First-principles data

Within DD-PBE0 on HSE06 geometries, a Te–vacancy defect pair (Te_{Si}–V_{Si}) in Si (charge -1, spin 1/2, about Cs symmetry, nucleus: Te with 3 Si at 2.62 to 2.64 Å, part of the defect, 3.32 Å from the atom with the most spin) is found to have a ∫(ρ↑ − ρ↓) dV over the atom's Voronoi cell of 0.019 electrons.